First-principles data

formula & symmetry & theory & remark & energy of mixing from Ca3SnO and Sr3SnO in the Pm-3m structure [meV/atom] \\
\hline
Sr2CaSnO & P4/mmm & SCAN & doubtful: the cell and its end members may not have kept one structure & 22.33 \\